Simulation summary

Formula	Case	Method	Remark	Decadic logarithm of the uptake rate ratio r(Mo(110))/r(Si3N4) at 250 °C	Decadic logarithm of the uptake rate ratio r(Mo(110))/r(Si3N4) at 400 °C	Decadic logarithm of the uptake rate ratio r(Mo(110))/r(Si3N4) at 550 °C
bare Mo(110) versus amorphous Si3N4 with 4.3 NH2 and 4.3 NH per nm²	initial uptake of MoO2Br2 after the inhibitor (dimethylamino)trimethylsilane (100 Pa; a full layer wherever it stays), precursor at 10 Pa	transition-state theory on r2SCAN+rVV10 (no better than guessing on published processes)	this method missed its lab check on sticking probabilities; first steps on ideal surfaces, not a film's selectivity; one patch of a glass that a learned potential made; the slab has a lower form; this approach missed its lab check on selectivity; uptake on Mo(110) may be too high	0.0	0.0	0.2